First-principles data

Cl-covered Si(001)-2×1 with rebonded SB steps, reaction GeH2(g) + Cl* → GeH2Cl* (insertion in a surface bond) at a surface Si atom that is rebonded to a step, 4.73 nm² cell by transition-state theory on rev-vdW-DF2//r²SCAN+rVV10 (remark: not checked against measurements) → log10(k/s⁻¹) from the adsorbed state at 800 °C 8.0, log10(k/s⁻¹) from the adsorbed state at 1000 °C 8.8